LAK with a full core hole on r²SCAN geometries gives an O atom (neighbours Ga at 1.80 Å (which has 4 O), Zn at 1.93 Å (4 O), In at 2.25 Å (6 O)) in InGaZnO4 quenched into the amorphous state at 270 K ps⁻¹ (non-defective cell, melt-quench realization 4, spectrum broadened by 1 eV, photon energies calibrated using the experimental ZnO peak) (remark: not checked against measurements; a learned potential made the glass) a peak cross-section of the O K-edge absorption (1st of 2 peaks) of 0.89 Mb and a peak cross-section of the O K-edge absorption (2nd of 2 peaks) of 0.77 Mb.